Calculated properties

Q: What does HSE06 give for the N_O-Fe_Ga complex in beta-Ga2O3 (charge +1, spin 5/2, on the Ga site with 6 O at a mean 2.00 Å and the O site with 3 Ga at a mean 1.87 Å, about Cs symmetry, nucleus: Fe with 5 O at 1.94 to 2.13 Å and 1 N at 2.09 Å, part of the defect and with the most spin) (remark: transition-metal guests' couplings missed their lab check; the orbital term is left out, and may be large)?
A: The smallest-magnitude eigenvalue of the iron-57 hyperfine A-tensor is -20.0 MHz, the intermediate-magnitude eigenvalue of the iron-57 hyperfine A-tensor is -20.2 MHz, the largest-magnitude principal value of the ⁵⁷Fe hyperfine tensor is -20.9 MHz and the core-polarization contribution to the ⁵⁷Fe isotropic hyperfine coupling constant is -29.6 MHz.

Q: What does HSE06 give for Fe on Al's site in wurtzite AlN in P63mc (charge -1, spin 2, about Cs symmetry, nucleus: Fe with 4 N at 2.02 to 2.08 Å, part of the defect and with the most spin) (remark: transition-metal guests' couplings missed their lab check; the orbital term is left out, and may be large)?
A: The smallest-magnitude eigenvalue of the iron-57 hyperfine A-tensor is -2.62 MHz, the intermediate-magnitude eigenvalue of the iron-57 hyperfine A-tensor is -19.8 MHz, the largest-magnitude principal value of the ⁵⁷Fe hyperfine tensor is -19.9 MHz and the core-polarization contribution to the ⁵⁷Fe isotropic hyperfine coupling constant is -29.3 MHz.